{"compound": "ordered ZnSe0.25S0.75", "space_group": "P-43m", "system": "W replacing Zn (W_Zn), atomically ordered alloy", "method": "DD-RSH-CAM", "nearest-neighbor W-S distance (charge state +3) [Å]": 2.24, "off-center displacement of W (charge state +3) [Å]": 0.03, "nearest-neighbor W-S distance (charge state +2) [Å]": 2.31, "off-center displacement of W (charge state +2) [Å]": 0.03, "nearest-neighbor W-S distance (charge state +1) [Å]": 2.35, "off-center displacement of W (charge state +1) [Å]": 0.22}